Calculated properties

According to DFT (r2SCAN), ScZnIn intermetallic (P-62m) has an average DOS within approximately ±0.2 eV of the Fermi level of 0.648 states/eV per atom.
According to DFT-LDA, the neutral B interstitial (B_i) in UGa3 intermetallic (Pm-3m) (cell size N_atoms = 32) has an average DOS within approximately ±0.4 eV of the Fermi level of 1.300 states/eV per atom, a net spin magnetic moment per cell of 0.000 μB and a maximum atom-resolved spin moment of 1.729 μB.
According to PET-OMat-S (machine-learned potential), Mn substituting for Hf (Mn_Hf) (6-fold site) in Hf3Ge2 (hafnium germanide) (P4/mbm) (substitution level 1/18) has a substitutional energy of 2.00 eV.
At the DFT (r2SCAN) level, Sb substituting for Mo (Sb_Mo) (site 1 of 3) in Mo3SnS7Te (P3m1) (with 8.33% antimony) shows an average DOS within approximately ±0.4 eV of the Fermi level of 0.128 states/eV per atom.
At the DFT (r2SCAN) level, the (1 0 1) surface of Ca4PtAu intermetallic (P4/mmm) (film 4.0 angstroms in thickness) shows a ⟨dNN⟩ of 2.979 Å, a vertical distance between the film's topmost and bottommost nuclei of 2.403 Å and a shortest interatomic distance of 2.890 Å.
At the DFT (PBEsol) level, the (10-10) surface of Sr2Ni3 (P-3m1) (10.5 Å film) (remark: doubtful: the cells may be in different spin or electronic states, so their differences needn't come from the stated change) shows a γ_surf of 1.22 J/m².
At the hybrid DFT (HSE06) level, the (110) surface of Y5Pd4Ga (P4/mmm) (4.9 Å film) shows an E_vac − EF of 2.97 eV.
According to GAM, Ca5As3 (P63/mcm) has an average DOS within approximately ±0.4 eV of the Fermi level of 0.280 states/eV per atom.
According to r2SCAN+D4, the (0 1 0) surface of Hg3S2Se (Cmc2_1) (film 10.9 angstroms in thickness) has a γ_surf of 0.27 J/m².
At the DFT (r2SCAN) level, the (1 0 0) surface of Ba3Pd2Ga2 intermetallic (Immm) (film 8.7 angstroms in thickness) shows an average DOS within approximately ±0.2 eV of the Fermi level of 0.730 states/eV per atom.
At the DFT (PBEsol) level, Ga substituting for Si (Ga_Si) in monoclinic Sr2SiO4 (substitution level 1/4) shows a substitutional energy of 5.84 eV.
At the DFT (r2SCAN) level, Sc substituting for Pt (Sc_Pt) in L12 FePt3 (Pm-3m) (with 4.17% scandium) (remark: not the ground state) shows a unit-cell edge length a of 3.899 Å, an average distance from the dopant site to its 12 nearest neighbors of 2.777 Å and a volumetric strain based on volume per atom of 0.644 %.
At the r2SCAN+D3(BJ)-ATM level, TiAgF6 (titanium silver fluoride) (P-1) shows a maximum atom-resolved spin moment of 0.647 μB.
According to mBEEF, the (1 0 0) surface of BaInSb (barium indium antimonide) (Pnma) (film 8.2 angstroms in thickness) (remark: doubtful: it includes the strain energy of another functional's geometry) has a γ_surf of 0.65 J/m².
At the DFT (r2SCAN) level, Pt substituting for Au (Pt_Au) (11-fold site) in ZrAu3Al2 intermetallic (P6_3/mmc) (substitution level 1/18) shows a unit-cell edge length a of 4.408 Å, a lattice parameter c of 12.46 Å, an average distance from the dopant site to its 11 nearest neighbors of 2.821 Å and a volumetric strain based on volume per atom of -0.332 %.
At the DFT (PBEsol) level, Cu substituting for Zn (Cu_Zn) in Ni2AuZn intermetallic (P4/mmm) (substitution level 1/8) shows a unit-cell edge length a of 3.741 Å, a lattice parameter c of 3.601 Å, an average distance from the dopant site to its 12 nearest neighbors of 2.601 Å and a volumetric strain based on volume per atom of -0.345 %.